DFT results

unpassivated silicon (100) in the p(2×2) tilted-dimer structure, surface Si atom (bonded to 3 Si, and to Br of the adsorbate; 0.3 Å below the adsorbate-free surface's top heavy atom) beside reacted SiBr4 (split into Br3Si (on Si) and Br (on Si)), coverage 0.85 per nm² / HSE06 ΔSCF on r2SCAN+rVV10 geometries (remark: its lab check passed, but had no case like this; other products may be lower) / Si 2p3/2 binding energy (referenced to the vacuum level of the adsorbate-free surface, calibrated to one measured line): 105.10 eV / ΔEB(Si 2p3/2) relative to the substrate line: 0.81 eV
amorphous SiO2 with 4.1 OH per nm², Si atom (in C4H13N2Si; bonded to H and 2 N, and to O of the surface) of the adsorbed product of the step O-H* + SiH(NMe2)3 → O-SiH(NMe2)2* + HNMe2, coverage 0.69 per nm² / r2SCAN ΔSCF on r2SCAN+rVV10 geometries (remark: its lab check passed, but had no case like this; one small patch, and a learned potential made the glass; the surface is metastable, as it has a lower form; the product may have lower forms) / Si 2p3/2 binding energy (referenced to the vacuum level of the adsorbate-free surface, calibrated to one measured line): 107.25 eV / ΔEB(Si 2p3/2) relative to the substrate line: -1.61 eV / initial-state contribution to the Si 2p3/2 core-level shift relative to the substrate peak: -1.37 eV / final-state contribution to the Si 2p3/2 core-level shift relative to the substrate peak: -0.24 eV
a-InGaZnO4 with OH coverage of 6.9 nm⁻², Si atom (bonded to 3 C, and to O of the surface) of intact adsorbed SiMe3Cl, coverage 0.86 per nm² / r2SCAN ΔSCF on r2SCAN+rVV10 geometries (remark: its lab check passed, but had no case like this; one small patch, and a learned potential made the glass; the surface is metastable, as it has a lower form; partly dissociated, with a bond stretched by over 18%; at best metastable, as a reacted form is lower) / Si 2p3/2 binding energy (referenced to the vacuum level of the adsorbate-free surface, calibrated to one measured line): 105.78 eV
TiSi2(001) (Strukturbericht C54, clean surface), surface Si atom (bonded to 3 Si and 4 Ti, and to Si of the adsorbate; level with the adsorbate-free surface's top heavy atom) beside reacted SiCl4 (split into Cl3Si (on Si and Ti) and Cl (on Ti)), coverage 0.64 per nm² / r2SCAN ΔSCF on r2SCAN+rVV10 geometries (remark: its lab check passed, but had no case like this; the thin slab distorts; the surface is metastable, as it has a lower form; other products may be lower) / Si 2p3/2 binding energy (referenced to the Fermi level, calibrated to one measured line): 99.30 eV / ΔEB(Si 2p3/2) relative to the substrate line: 0.32 eV / initial-state contribution to the Si 2p3/2 core-level shift relative to the substrate peak: 0.28 eV / final-state contribution to the Si 2p3/2 core-level shift relative to the substrate peak: 0.04 eV